Calculated properties

Within DFT-PBEsol, Zn₂CuTi₃ (space group P4/mmm) is found to have a mean density of states in a window of roughly ±0.2 eV centred on E_F of 1.190 states/eV per atom, a spin polarisation of the electronic states near the Fermi level of -2.90 % and a maximum atom-resolved spin moment of 0.238 μ_B. GaYRb₂Br₆ (space group R3̄) (in the unit cell of Rb₂ScGaBr₆) was studied in DFT (r2SCAN), where its theoretical smallest valence-to-conduction band gap at the same k-point equals 3.243 eV. Y2SiSe (space group P4/mmm) was studied in DFT-PBEsol, where its elastic modulus C13 equals 20.42 GPa, its elastic modulus C33 equals 204.3 GPa, its elastic modulus C44 equals 34.54 GPa, its Hill-averaged Poisson ratio equals 0.255, its aggregate compressional wave velocity V_P equals 5.291 km s⁻¹ and its v_t (polycrystal) equals 3.035 km s⁻¹. Within SevenNet-l3i5 (machine-learned potential), Sc₂SbBi (space group P6₃/mmc) (under biaxial strain of +0.5% in the (0001) plane) is found to have an average volume per atom of 26.6 A^3/atom.